Simulation summary

EtNH2 adsorbed on bare TiN(100), coverage 0.86 per nm², intact / r2SCAN+rVV10 / shortest N-Ti bond length between adsorbate and surface 2.28 Å